First-principles data

r²SCAN+rVV10 run on clean tungsten (110) surface, reaction Ta(NMe2)5 → Ta(NMe2)4* + NMe2* (Ta(NMe2)5 = pentakis(dimethylamido)tantalum) at a full inhibitor layer of (dimethylamino)trimethylsilane (bound by SiMe3(NMe2) → SiC5H14N* + ½ H2; 2.0 per nm²), less one molecule per cell,, supercell area of 1.48 nm² finished: reacting Ta···N separation at the transition state = 2.91 angstrom, reacting N···W separation at the transition state = 2.21 angstrom